Simulation summary

Zr2AlN (space group P6_3/mmc), (10-11) surface plane; DFT-PBEsol; work function φ: 3.9 eV
Bi4Te3Se3 (space group R3m); strained cells' levels (r2SCAN, without spin-orbit coupling); DP constant for holes: 4.2 eV
Rb2AgTbCl6 (space group Fm-3m); r2SCAN+rVV10; ΔEf: -2.2 eV/atom
Ti5P3 (space group Pnma), (011) surface; DFT-r2SCAN; work function φ: 4.0 eV
CuNiMnO4 (space group Imma); derived from displacements and Berry phases for the dielectric response (r2SCAN+U); lowest polar phonon frequency: 89 1/cm
SrGe2 (space group P-3m1); DFT-PBEsol; phonon contribution to the resistivity at T = 300 K along the best-conducting axis: 35.31 μΩ·cm; maximum-to-minimum directional resistivity ratio: 2.84; resistivity due to phonon scattering at 77 K, calculated with Ziman's formula: 7.89 μΩ·cm; relative temperature coefficient of the electron-phonon resistivity, d(ln ρ)/dT, at 300 K: 0.356 % per K; electron mean free time in the Drude model at 300 K: 23.6 fs; Drude plasma frequency ωp from PBEsol: 2.14 eV
Li2SnSe3 (space group Cc), temperature: 300, mass of: Li, mass: 108.0; Boltzmann equation in r2SCAN+rVV10, with Li's mass set to 108; share of κ_lat due to interband phonon tunnelling at 300 K (r2SCAN, Boltzmann equation, mass substitution on one element): 7.71 %; r2SCAN BTE 4ph share of heat-carrying phonon scattering at T = 300 K with mass substitution on one element: 17.2 %; phonon mean free path at 50% cumulative lattice thermal conductivity at 300 K (BTE, r2SCAN, one element's mass changed): 52.2 nm; lattice thermal conductivity along the a axis at 300 K from the Boltzmann transport equation in r2SCAN with the atomic mass of one element changed: 1.30 W/(m·K); phonon thermal conductivity along the b axis at T = 300 K from r²SCAN Boltzmann transport calculations with the mass of one atomic species modified: 1.28 W/(m·K); c-axis lattice thermal conductivity at 300 K from the Boltzmann transport equation in r2SCAN with the atomic mass of one element altered: 1.67 W/(m·K)
NaMn2(PO4)(P2O7) (space group C2/c), temperature: 300; Boltzmann equation in r2SCAN; mean ratio of phonon line width to phonon frequency at 300 K (DFT-BTE, r2SCAN): 4.75 %; ratio of coherence conductivity κc to total lattice thermal conductivity κL at 300 K (BTE with the r2SCAN functional): 38.58 %